Simulation summary

revTPSS run on nickel germanide (NiGe) (space group P2_13) finished: calculated band gap = 0.0 eV
HSE06 run on LiGaSi2O6 (space group C222) finished: calculated band gap = 6.4 eV
HISS+SOC run on Zr2P2O (space group C2/m), -1% biaxial strain in the (100) plane finished: D(E) averaged from about 0.2 eV below to about 0.2 eV above EF = 0.065 states/eV per atom, strain energy Es = 2.884 meV atom⁻¹, average in-plane stress (σxx + σyy)/2 (tensile > 0) = -2.454 GPa
N12-SX run on Ag2GaBO4 (space group I-4), +0.75% isotropic strain within the (001) plane finished: calculated minimum vertical band gap = 2.328 eV, strain energy Es = 0.399 meV atom⁻¹, average in-plane stress (σxx + σyy)/2 (tensile > 0) = 0.925 GPa
WC run on AuPO4 (space group C2/c) finished: volume per atom = 15 Å^3/atom
AM05 run on TiHfNi (space group Fmmm) finished: D(E) averaged from about 0.2 eV below to about 0.2 eV above EF = 1.200 states/eV per atom
HSE06 run on InAl3N2P2 (space group P3m1), on the lattice of GaAl3N2P2 finished: lowest optical phonon frequency at Γ (imaginary shown as negative) = 66.04 cm⁻¹
LDA run on HfSSe (space group P6_3mc) finished: volume per atom = 22 Å^3/atom
PBEsol run on SrPd2In5 (space group C2/m), lattice fixed to that of SrCu2In5 finished: average nearest-neighbour interatomic distance = 2.719 Å, avg. NN distance at the Pd site (7 neighbors) = 2.737 Å
LDA run on Li3BiTe4 (space group Cmmm) finished: D(E) averaged from about 0.2 eV below to about 0.2 eV above EF = 0.212 states/eV per atom
MACE-MPA-0 (machine-learned potential) run on LaZr2N3 (space group I4/mmm) finished: ΔEf = -1.5 eV atom⁻¹
PBEsol run on Ba2Sb2O7 (space group Imma) finished: static εr = 17
HSE06 run on 2H-ScCuO2 (space group P63/mmc), at 7.5 GPa finished: calculated band gap = 3.8 eV [expt.: ScCuO2 (phase not stated) at ambient pressure: optical gap 3.3 eV]
r²SCAN run on Hf5TiS6 (space group P-62m), +2% (0001) biaxial strain, out-of-plane dimension fixed finished: D(E) averaged from about 0.4 eV below to about 0.4 eV above EF = 0.136 states/eV per atom, strain energy Es = 13.98 meV atom⁻¹, average in-plane stress (σxx + σyy)/2 (tensile > 0) = 6.377 GPa
HSE06 run on Zr2VC2N (space group I4/mmm) finished: magnetization M = 0.2 μB/atom
HSE06 run on CsMgN3O6 (space group R3) (remark: doubtful) finished: conduction-band effective mass = 4.38 mₑ